Computed values

## caesium sodium bismuth chloride (Fm-3m)
G₀W₀@r2SCAN (with r2SCAN's spin-orbit coupling added) results
calculated lowest direct energy gap at the G0W0 level including spin–orbit interaction: 5.52 eV
lowest direct bandgap relative to the fundamental bandgap (one-shot GW with spin-orbit interaction): 0.31 eV

## calcium monotelluride (P63/mmc)
a symmetry test for piezoelectricity results
maximum energy harvesting figure of merit e31,f²/ε: 0.0 GPa
hydrostatic piezoelectric strain constant: 0.0 pC/N
max. piezoelectric shear coefficient d_shear: 0.0 pC/N
maximum thickness-shear electromechanical coupling coefficient k²: 0.0 %

## ZnGaON (P3m1)
DFT-r2SCAN results
atomic volume: 12 Å³/atom

## Ba2MgAsP (Cmc21)
r2SCAN+rVV10 results
modulus of rigidity: 24 GPa
Young's modulus: 59 GPa